Calculated properties

## amorphous 3:1:2 indium-gallium-zinc oxide, H atom (of a hydroxyl; nearest O at 0.972 and 2.23 Å; its O has In at 2.17 Å (which has 5 O), In at 2.29 Å (5 O), In at 2.38 Å (5 O)) at an O vacancy holding two H (charge +2; as one H on metal and a hydroxyl; the missing O was bonded to 4 In; nearest metals In at 2.0 Å, In at 2.2 Å, In at 2.3 Å, In at 2.5 Å and Ga at 3.5 Å)
DFT (r2SCAN) results
remark: such values missed their lab check, which had only other elements; a learned potential made the glass; includes a lasting rearrangement of the glass
quadrupolar coupling C_Q(²H): 0.280 MHz
asymmetry η_Q of the quadrupole coupling tensor: 0.04